DFT results

formula	system	method	remark	intrinsic activation barrier (referenced to the adsorbed reactants) [eV]	barrier height relative to the separated reactants [eV]	reverse activation energy relative to the adsorbed products [eV]	overall barrier height (greatest energy of any state above any preceding one, desorption steps included) [eV]
SiO2 (amorphous, F coverage 4.1 nm⁻²)	etch step (*O)SiF3 + COF2(g) → *OCOF + SiF4(g) (COF2 breaking the last Si-O back bond; once the site has reacted with 1 HF), at the Si atom initially coordinated to three F at 1.56, 1.57 and 1.57 Å and one O at 1.61 Å, breaking the 1.61 Å bond, 1.45 nm² supercell	HSE06-D3(BJ)//r2SCAN+rVV10 with a CCSD(T) cluster correction	r2SCAN+rVV10 missed its lab check on barriers; one patch of a glass that a learned potential made; one site of one small amorphous model; the surface is metastable, as it has a lower form	1.56	1.36	2.07	1.56